First-principles data

An N atom (bonded to 2 C and Hf; accepting an H bond from O) of intact adsorbed HfCp(NMe2)3 on a-HfO$_{2}$ with OH coverage of 6.7 nm⁻² (adsorbate coverage of 0.84 per nm²) was studied in PBEsol ΔSCF on r2SCAN+rVV10 geometries (remark: not checked against measurements; one small patch, and a learned potential made the glass; at best metastable, as a reacted form is lower; a bond of the surface opens), where its core-level N 1s binding-energy shift relative to N bonded to 2 C and Hf in gaseous HfCp(NMe2)3, a mean over 3 such atoms equals -0.33 eV.